Calculated properties

* Sr2CrSnO6 in P4/mmm: r2SCAN+U formation energy -2.6 eV/atom
* Rh3Pd2Pt4 in C2/m: r2SCAN D(E_F) 1.15 per eV per atom